Calculated properties

Compound & System & Method & Remark & Transition-state energy relative to the separated reactants [eV] & Activation barrier from the adsorbed state [eV] \\
\hline
amorphous SiO2 with 4.1 OH per nm² & reaction [C4H10O3P]* + Mo(cht)(CO)3 → [C4H10O3P]Mo(cht)(CO)2* + CO (Mo(cht)(CO)3 = tricarbonyl(cycloheptatriene)molybdenum) at a full inhibitor layer of butylphosphonic acid (bound by BuPO3H2 + OH* → PC4H10O3* + H2O; 3.4 per nm²), less one molecule per cell,, 1.45 nm² cell & rev-vdW-DF2//r2SCAN+rVV10 & not checked against measurements; an unconfirmed saddle; one patch of a glass that a learned potential made; the slab has a lower form & 0.70 & 1.28 \\